r2SCAN+rVV10 run on SiMe3(NHSiMe3) adsorbed on fluorinated monoclinic HfO2(-111), with 18.3 F per nm², coverage 0.76 per nm², intact (remark: the surface is metastable, as it has a lower form; a bond of the surface opens) finished: closest bonding distance of adsorbate H to surface Hf = 2.66 Å, d_min(H···F) for N-H···F hydrogen bonds donated by the adsorbate = 2.17 Å, largest-magnitude change in Si-C bond length on adsorption (signed) = 0.021 Å